Simulation summary

We ran r2SCAN+rVV10 on TlInSeS (space group P6₃mc, hexagonal) and found that its E_f is -0.67 eV/atom.

When lutetium molybdate (space group P-4, tetragonal) is calculated with r2SCAN+D4, the E_f is -2.65 eV/atom.

We ran r²SCAN on NaMo4S8 (space group R3m) and found that its E_f is -0.97 eV/atom.

When TlMnCrTe₂ (space group I-4m2, tetragonal) is calculated with r²SCAN, the E_f is -0.41 eV/atom.

When CaAg4Si2 (space group Cmmm) (no spin) is calculated with r²SCAN, the E_f is -0.19 eV/atom.

When Mn₂SbTe (space group Pnma, orthorhombic) is calculated with r²SCAN, the E_f is -0.31 eV/atom.

When NaCu₂NbS₄ (space group Ama2, orthorhombic) is calculated with r²SCAN, the E_f is -0.89 eV/atom.

We ran r2SCAN+rVV10 on NaGd₃As₂S₂ (space group R-3m, rhombohedral) and found that its E_f is -1.92 eV/atom.

When RhIrO₄ (space group I4₁md, tetragonal) is calculated with r²SCAN, the E_f is -0.97 eV/atom.

We ran r²SCAN on Ni5Al3 (space group R-3m) and found that its E_f is -0.52 eV/atom.

We ran r²SCAN on NiPdSi (space group Pnma) and found that its E_f is -0.63 eV/atom.

When Ba₂InS₃Cl (space group Cmc2₁, orthorhombic) is calculated with r²SCAN, the E_f is -1.95 eV/atom.

When KTl4Te3 (space group I4/mcm) is calculated with r2SCAN+rVV10, the E_f is -0.47 eV/atom.

When ThCo₂Ni₃ (space group P6/mmm, hexagonal) is calculated with r²SCAN, the E_f is -0.24 eV/atom.

We ran r2SCAN+rVV10 on ThIrC₆ (space group Fmmm, orthorhombic) (spin polarization neglected) and found that its E_f is -0.18 eV/atom.

We ran GGA-PBE on Cs₃Cl₄ (space group P4/mmm, tetragonal) and found that its E_f is -1.73 eV/atom.

We ran r2SCAN+rVV10 on Fr3AuPb4 (space group P-4m2) and found that its E_f is -0.30 eV/atom.

We ran r2SCAN+rVV10 on NaLuO₂ (space group R-3m, rhombohedral) and found that its E_f is -3.11 eV/atom.

We ran r²SCAN on Be₂ScF₇ (space group R-3, rhombohedral) and found that its E_f is -3.79 eV/atom.

We ran r2SCAN+rVV10 on SnCl4 (space group P21/c) and found that its E_f is -1.18 eV/atom.

When ZrCr₄P₂ (space group P4₂/mnm, tetragonal) is calculated with r²SCAN, the E_f is -0.57 eV/atom.

We ran r²SCAN on Sr2MgMn3Sb4 (space group C2) and found that its E_f is -0.74 eV/atom.

When Cs₈Te₃ (space group Pm-3m, cubic) is calculated with GGA-PBE, the E_f is -0.81 eV/atom.

We ran r2SCAN+rVV10 on antiperovskite Fe₃RhN (space group Pm-3m, cubic) and found that its E_f is -0.16 eV/atom.

We ran r2SCAN+rVV10 on LiClO₄·H₂O (space group P1, triclinic) and found that its E_f is -0.81 eV/atom. Experimentally, LiClO4(H2O)1 (phase not stated) has a formation enthalpy of -166.6 kcal/mol (298 K).

We ran r²SCAN on Ni2BeH (space group I-4m2) and found that its E_f is -0.20 eV/atom.

We ran r²SCAN on AcCmIn₂Po₄ (space group I-4m2, tetragonal) and found that its E_f is -0.90 eV/atom.

When AcFeO₂ (space group R-3m, rhombohedral) is calculated with r2SCAN+U, the E_f is -2.37 eV/atom.

When HgPdF₄ (space group I4/mcm, tetragonal) is calculated with r2SCAN+rVV10, the E_f is -1.52 eV/atom.

When TlZnCl₄ (space group P-3, trigonal) is calculated with rev-vdW-DF2, the E_f is -1.08 eV/atom.

When EuTa₄C₄N (space group R3m, rhombohedral) is calculated with r²SCAN, the E_f is -0.75 eV/atom.

We ran r²SCAN on LiNi₂Ga (space group Fm-3m, cubic) and found that its E_f is -0.31 eV/atom.